Calculated properties

| formula | symmetry | functional | remark | energy of mixing ΔE_mix (reference states: Ga₃Al₂AsSb₄ and Ga₃In₂AsSb₄, both in space group Cm) [meV per atom] |
|---|---|---|---|---|
| Ga₃AlInAsSb₄ | Cm | GGA-PBE | doubtful: it includes the strain energy of another functional's geometry | 1.872 |